Calculated properties

HISS gives F on O's site in amorphous In-Ga-Zn oxide (In:Ga:Zn = 3:1:2) (remark: a learned potential made the glass; not checked against measurements; some sites trap no further electrons; some of its traps are shallow in r2SCAN, and may ionise in a larger cell) a site-to-site variation (standard deviation) of the +1/-1 defect level of 0.44 eV.